First-principles data

BiSbSe2Te, sheet, +3% biaxial strain in its plane
functional: GGA-PBEsol
ionization energy: 5.82 eV

GeS8Sb4Sn, freestanding sheet
functional: HSE06@PBE
remark: doubtful: the step to a band edge, which was taken from another method's bands, may not hold here
ionization energy: 6.24 eV

CaSn3O4, sheet
functional: GGA-PBE
remark: doubtful
ionization energy: 3.66 eV

Cu2MoS4, freestanding sheet
functional: HSEsol
ionization energy: 6.52 eV

STe3W2, freestanding sheet
functional: GGA-PBEsol
remark: doubtful
ionization energy: 5.14 eV

PbO, sheet, +2% biaxial strain in its plane
functional: LDA
ionization energy: 4.87 eV

GeSb2SeTe3, sheet, +1% uniaxial strain along a shortest lattice vector
functional: r²SCAN+rVV10
remark: doubtful
ionization energy: 6.04 eV

MoS4W, freestanding sheet, biaxial strain ε_∥ = +1.5%
functional: rev-vdW-DF2
ionization energy: 5.95 eV